Computed values

According to PBEsol ΔSCF on r2SCAN+rVV10 geometries, a surface F atom (bonded to Hf; 0.5 Å below the adsorbate-free surface's top heavy atom) beside intact adsorbed W(CO)6 on fluorinated monoclinic HfO2(-111) with a surface F density of 18.3 × 10¹⁴ cm⁻² (surface coverage 0.76 nm⁻²) (remark: its lab check passed, but had no case like this; the surface is metastable, as it has a lower form; a bond of the surface opens) has a core-level F 1s binding energy (from the vacuum level of the adsorbate-free surface, calibrated to one measured line) of 690.99 eV.